{"compound": "Mg/Ge co-doped rocksalt GaN with 4.17% Mg and 4.17% Ge on the cation sites", "system": "zero stress, one Ga44Mg2Ge2N48 special quasirandom structure (SQS)", "method": "HSE06 on r²SCAN+rVV10 geometries", "remark": "not checked against measurements", "VBO vs. wurtzite phase, anion-site alignment [eV]": 0.10, "CBM relative to wurtzite CBM (aligned at the anions) [eV]": -1.26}
{"compound": "baddeleyite-type hafnia", "system": "complex formed by a Zr atom occupying a Hf lattice site and an In atom occupying a Hf lattice site (Zr_Hf–In_Hf), charge 0, spin 1/2, about C1 symmetry, nucleus: O with 2 Hf at 2.07 to 2.11 Å, 1 O at 2.33 Å and 1 In at 2.49 Å, with the most spin", "method": "r²SCAN on HSE06 geometries", "¹⁷O CQ [MHz]": -10.4, "atomic spin population (Voronoi partitioning) [electrons]": 0.567}
{"compound": "V_C near the Al2O3/4H-SiC(0001) interface", "system": "4.0 Å deep in 4H-SiC from interface 1, Al2O3 on the (0001) Si face, 4-fold Si-coordinated site", "method": "HSE06 hybrid DFT", "remark": "one site in one model; this method missed its lab check", "position of the +2/+1 charge transition level relative to the valence-band maximum of 4H-SiC [eV]": 1.51, "ε(+2/+1) relative to the conduction band minimum of 4H-SiC, measured downward [eV]": 1.63, "defect level (+2/+1) above EV of a-Al2O3 [eV]": 3.04, "(+2/+1) charge transition level below the CBM of amorphous Al2O3 [eV]": 2.39, "position of the +1/0 charge transition level relative to the valence-band maximum of 4H-SiC [eV]": 1.58, "ε(+1/0) relative to the conduction band minimum of 4H-SiC, measured downward [eV]": 1.56}
{"compound": "cubic zinc sulphide", "system": "Pt interstitial (Pt_i), chemical potentials referenced to the elemental phases", "method": "rev-vdW-DF2 with HSE06 band edges", "remark": "a lower state may be missing; not checked against measurements", "energy of defect formation with the Fermi level at the gap centre [eV]": 2.58, "equilibrium charge state for a mid-gap Fermi level [e]": 0.00}
{"compound": "the gas-phase protolysis BBr2NH2 + NH3 → BBr(NH2)2 + HBr", "method": "ωB97M-V//ωB97X-D3(BJ)", "remark": "this method missed its lab check on activation energies", "ΔH‡(298 K) relative to separated reactants on the singlet surface [kJ mol⁻¹]": 10.6}
{"compound": "W adatom on freestanding h-BN monolayer with a one-ring, six-atom pore, 6 rim atoms each bonded to one H", "system": "at its adsorption site", "method": "r²SCAN+rVV10", "minimum W–H distance [Å]": 2.47}
{"compound": "pristine (2×2) adatom–rest-atom Si(111) slab after HCl adsorption at 3.9 per nm²", "system": "1.53 nm² slab cell", "method": "HSE06//r²SCAN+rVV10", "remark": "a rebuilt layer, which a real surface needn't reach; r2SCAN+rVV10 missed its lab check on level shifts", "modification-induced vacuum level shift, measured against the potential deep inside the slab [eV]": 0.44}
{"compound": "interstitial molecular N2 in amorphous gallium zinc oxide (Ga:Zn = 1:2)", "system": "εF at the CBM, chemical potential taken from N2 gas", "method": "DD-PBE0", "remark": "a learned potential made the glass; not checked against measurements; without dispersion", "site-to-site standard deviation of the formation energy E_f in the 0 charge state (sites beside voids) [eV]": 0.28}
{"compound": "gallium-doped tetragonal ZrO2 (space group P42/nmc) with Ga on 12.5% of its cation sites and compensating vacancies on 3.12% of its O sites", "system": "coherent with the (111) plane of the polar phase at -2% biaxial strain, in its own most stable orientation, one SQS supercell (Zr28Ga4O62)", "method": "DFT (PBEsol)", "remark": "the same calculation in r2SCAN+rVV10 missed its lab check; the monoclinic phase is strongly distorted; the tetragonal cell is distorted, and is tetragonal only on average", "relative phase energy with the monoclinic film taken as zero [meV per formula unit]": -50.2}
{"compound": "bare β-Si3N4 (0001) surface", "system": "O atom (in C5MoO5; bonded to C, and to Si of the surface; O-C 1.35 Å, O-surface Si 1.66 Å) of reacted Mo(CO)6 (split into C5MoO5 (on N and Si) and CO (on N and Si)), 0.67 nm⁻² coverage", "method": "r²SCAN ΔSCF on r²SCAN+rVV10 geometries", "remark": "its lab check passed, but had no case like this; the surface is metastable, as it has a lower form; other products may be lower", "O 1s BE (vs. E_vac of the adsorbate-free surface, one-point calibration to experiment) [eV]": 538.20}
{"compound": "a-InGaZnO (In:Ga:Zn = 1:2:1)", "system": "Ga atom (with a share of the trapped electrons; neighbours O at 1.85, 1.87 and 1.87 Å; nearest metal Zn at 2.48 Å; 1.28 Å from the defect) at an O vacancy (charge 0; the missing O was bonded to 2 Ga and 2 Zn; nearest metals Ga at 1.3 Å, Zn at 1.8 Å, Zn at 2.0 Å, Ga at 2.4 Å and Ga at 3.2 Å)", "method": "LAK on r²SCAN geometries", "remark": "such values missed their lab check; a learned potential made the glass; includes a lasting rearrangement of the glass", "NQCC C_Q for Ga-71 [MHz]": 13.9, "asymmetry parameter of the nuclear quadrupole interaction": 0.45}
{"compound": "MoCl5 on the bare In2O3(111) surface, bixbyite structure", "system": "coverage 0.56 per nm², reacted: split into MoOCl3 (with O from the surface, on In and O) and 2 × Cl (on In), 2 Mo-Cl bonds opened", "method": "HSE06-D3//r²SCAN+rVV10", "remark": "not checked against measurements; other products may be lower", "reactive adsorption energy from the gas (negative if exothermic) [eV]": -6.26}
{"compound": "near-interface trivalent silicon (two N back bonds, one O back bond), Si2N2O on Si(001)", "system": "3.4 Å into the amorphous Si2N2O from interface 2, total charge 0, reaction: Si• + HF → Si-F + H", "method": "LC-ωPBE", "remark": "one path at one site in one model; the released atom ends up bonded, not free; an end point may not be fully relaxed; more than one step, with one saddle converged; not checked against measurements", "ETS − EFS [eV]": 2.50}
{"compound": "molybdenum", "space_group": "Im-3m, cubic", "system": "Ti on one Mo site paired with F displaced from the center of a second, vacant Mo site, supercell with 108 lattice sites", "method": "RPBE on rescaled r²SCAN geometries", "remark": "not checked against measurements; may include binding to the vacancy beside F; only an order of magnitude, with no vibrational entropy", "base-10 logarithm of the mass-action constant for pair formation at 100 °C (dilute solution, concentrations per host atom)": 5.6, "base-10 logarithm of the mass-action constant for pair formation at 400 °C (dilute solution, concentrations per host atom)": 3.4}
{"compound": "VSi2", "space_group": "P6222", "system": "N migration by the interstitial mechanism, in the fastest direction, within the (001) plane", "method": "r²SCAN+rVV10 + harmonic transition-state theory on rescaled r²SCAN geometries and vibrations", "remark": "not checked against measurements", "log10 of the diffusion coefficient in m²/s at 100 °C": -17.2, "log10 of the diffusion coefficient in m²/s at 400 °C": -12.5, "log10 of the diffusion coefficient in m²/s at 800 °C": -10.3, "effective activation energy of diffusivity, −kB d(ln D)/d(1/T), at 400 °C [eV]": 0.79, "log₁₀ of the diffusivity prefactor in m²/s at 400 °C": -6.6}
{"compound": "clean GaAs(001)-c(4×4)β, strained by +3.0% in its plane", "system": "neutral P atom on As's site, 1.35 nm² cell", "method": "HSE06-D3(BJ)//r²SCAN+rVV10", "remark": "r2SCAN+rVV10 missed its lab check", "segregation energy E(L1) − E(L8) [eV]": 0.33, "segregation energy from the eighth atomic layer to the second atomic layer (a fourfold site next to two anions) (negative if favourable) [eV]": 0.09, "segregation energy from the eighth atomic layer to the second atomic layer (a threefold site next to one anion) (negative if favourable) [eV]": 0.20, "segregation energy from layer 8 to layer 4, negative if favorable [eV]": -0.11, "ΔE_seg from layer 8 to layer 6 (negative values favour segregation) [eV]": 0.02}